orthorhombic Co2Rh [Pnma], double counting: fixed, bands: r2scan, kelvin: 600 by r²SCAN+DMFT at 600 K with a fixed double counting, paramagnetic → band gap of the paramagnetic state from DMFT 0.0 eV, largest dynamically screened local magnetic moment along a single axis in the paramagnetic phase (DMFT) 0.68 μB, largest instantaneous local magnetic moment along one axis from DMFT 1.61 μB
tetragonal CoNi2Cu2 [P4/nmm] by PBEsol+DMFT at 600 K with a fixed double counting, paramagnetic → band gap of the paramagnetic state from DMFT 0.0 eV, DMFT mass enhancement 2.22, Sommerfeld coefficient γ per formula unit from DMFT 62.5 mJ/(mol K²), largest instantaneous local magnetic moment along one axis from DMFT 1.67 μB, largest dynamically screened local magnetic moment along a single axis in the paramagnetic phase (DMFT) 1.06 μB
tetragonal Mo2MnB2 [P4/mbm], j: 0.66, double counting: fixed, bands: r2scan, kelvin: 600 by r²SCAN+DMFT at 600 K with J = 0.66 eV and a fixed double counting, paramagnetic → band gap of the paramagnetic state from DMFT 0.0 eV, largest dynamically screened local magnetic moment along a single axis in the paramagnetic phase (DMFT) 1.41 μB, largest instantaneous local magnetic moment along one axis from DMFT 2.25 μB
cubic TiTaCo6 [Fm-3m], double counting: fixed, bands: r2scan, kelvin: 600 by r²SCAN+DMFT at 600 K with a fixed double counting, paramagnetic → band gap of the paramagnetic state from DMFT 0.0 eV, DMFT mass enhancement 1.38, Sommerfeld coefficient γ per formula unit from DMFT 18.1 mJ/(mol K²), largest dynamically screened local magnetic moment along a single axis in the paramagnetic phase (DMFT) 0.15 μB, largest instantaneous local magnetic moment along one axis from DMFT 1.58 μB